DFT results

Task: estimate the DFT-r2SCAN result for B3 Fe1 V1 in Cmcm, #63.
Answer: single-crystal elastic constant C11 453 GPa, single-crystal elastic constant C12 148 GPa, single-crystal elastic constant C13 140 GPa, single-crystal elastic constant C22 601 GPa, single-crystal elastic constant C23 130 GPa and single-crystal elastic constant C33 613 GPa

Task: estimate the r2SCAN+U result for Co2GeF8 in P-1.
Answer: single-crystal elastic constant C44 69.3 GPa, single-crystal elastic constant C55 21.1 GPa, single-crystal elastic constant C66 19.5 GPa, single-crystal elastic constant C14 6.0 GPa, single-crystal elastic constant C15 1.6 GPa and single-crystal elastic constant C16 4.3 GPa

Task: estimate the DFT-r2SCAN result for ordered LaGe0.5Si0.5 in Cmc21, #36.
Answer: ρλ along the worst axis 26.5 ×10⁻¹⁶ Ω m²

Task: estimate the DFT-r2SCAN result for Hf2 Si1 Zn1 in P21/m, #11.
Answer: shear modulus μ 89.8 GPa, E 223 GPa, ν 0.24, theoretical density 10.6 g/cm³, bulk modulus B 142 GPa and elastic anisotropy (universal index) 0.69

Task: estimate the DFT-r2SCAN result for Au1 Ni1 Ti1 Zn1 in F-43m, #216.
Answer: interband contribution to ε_2 at 0.5 eV 77, interband contribution to ε_2 at 0.75 eV 41, interband contribution to ε_2 at 1 eV 20, interband contribution to ε_2 at 1.25 eV 12, interband contribution to ε_2 at 1.5 eV 13 and interband contribution to ε_2 at 2 eV 20

Task: estimate the DFT-r2SCAN result for K2IF5 in P-1.
Answer: m_e* 3.90 m_0

Task: estimate the DFT-r2SCAN result for Mn4 Nb1 Rh1 in F-43m, #216.
Answer: max. atomic-sphere spin moment m_s 3.06 μB

Task: estimate the DFT-r2SCAN result for Ca2 Ga3 Pd1 Pt4 in P-4m2, #115.
Answer: magnitude of e²qQ/h at the Pd site 31.2 MHz and highest-frequency Pd NQR line 9.35 MHz

Task: estimate the DFT-r2SCAN result for Ca2Ru2Zn in Immm.
Answer: absorptive part ε_2 of the interband dielectric function averaged from 800 to 2500 nm 17

Q: What does DFT-r2SCAN give for rosenhahnite (Ca3Si3O8(OH)2)?
A: The K_0 is 82 GPa.

Q: What does DFT-r2SCAN give for Cu1 Rh4 Ti3 in R-3m, #166?
A: The avg. Bader charge (Ti) is 1.52 e, the avg. Bader charge (Rh) is -1.12 e and the avg. Bader charge (Cu) is -0.07 e.

Q: What does DFT-r2SCAN give for Al1 Ca1 Cu2 S4 in I-42m, #121?
A: The avg. Bader charge (Ca) is 1.56 e, the avg. Bader charge (Cu) is 0.61 e, the avg. Bader charge (Al) is 2.35 e and the avg. Bader charge (S) is -1.28 e.

Task: estimate the DFT-r2SCAN result for Al16 Ca6 Ir7 in Fm-3m, #225.
Answer: heat of formation -0.8 eV/atom

Q: What does DFT-r2SCAN give for Al1 Pt1 in C2/m, #12?
A: The D(E_F) is 0.18 per eV per atom.

Task: estimate the r2SCAN + spin-orbit coupling result for Ga2 Pb1 S2 Se2 in Cccm, #66.
Answer: valence-band spin splitting 0.00 meV, spin-splitting coefficient α_VB 0.00 eV Å, conduction-electron spin splitting 0.00 meV and spin-splitting coefficient α for conduction electrons 0.00 eV Å

Task: estimate the DFT-r2SCAN result for Au4 Ge2 Sc3 in P-62m, #189.
Answer: single-crystal elastic constant C11 166 GPa, single-crystal elastic constant C12 107 GPa, single-crystal elastic constant C13 103 GPa, single-crystal elastic constant C33 143 GPa and single-crystal elastic constant C44 48.6 GPa